Simulation summary

| Compound | Space group | System | Functional | Remark | Result |
|---|---|---|---|---|---|
| PtGeS<sub>2</sub>Se | C2/m, no. 12 | P atom occupying a S lattice site (2-fold site), doped with 5% phosphorus | MS-PBEl | - | cell spin magnetic moment 1 Bohr magnetons; maximum local spin moment 0.341 Bohr magnetons |
| NiAs-type BaO | - | Br atom occupying an O lattice site, doped with 6.25% bromine | LDA | doubtful | cell spin magnetic moment 0.001 Bohr magnetons; maximum local spin moment 0.000 Bohr magnetons |
| ZrTiGe<sub>4</sub>O<sub>12</sub> | C2, no. 5 | neutral native Ti interstitial, 36-atom simulation cell | HSE06 | doubtful: two programs disagree under PBEsol | cell spin magnetic moment 0.000 Bohr magnetons |
| LiBiO<sub>3</sub> | R3c, no. 161 | Hf atom occupying a Bi lattice site, on 1 of 8 sublattice sites | r2SCAN | - | cell spin magnetic moment 0.999 Bohr magnetons; maximum local spin moment 0.136 Bohr magnetons |